DFT results

formula & system & theory & remark & stable charge with the Fermi level at the VBM of Al0.25Ga0.75N [e] & stable charge with the Fermi level at the CBM of Al0.25Ga0.75N [e] \\
\hline
interstitial H near the interface of Si3N4 on the polar faces of Al0.25Ga0.75N & 5.8 Å into the Al0.25Ga0.75N from interface 2, the N face, (000-1), of Al0.25Ga0.75N against Si3N4, bonded to 1 N at charge +1, bonded to 3 Al at charge -1 & TASK & one site in one model; shallow levels aren't counted; its depth differs with its charge & 1 & -1 \\
N dangling bond (backed by three Al) with O in place of the N near the interface of Al2O3 on Al0.25Ga0.75N(0001) & 1.3 Å into the Al0.25Ga0.75N from interface 2, the N face, (000-1), of Al0.25Ga0.75N against Al2O3 & HISS & one site in one model; shallow levels aren't counted & 1 & 0.00 \\